Computed values

AgHfPt2 (space group #59) | r2SCAN | E_form -0.82 eV per atom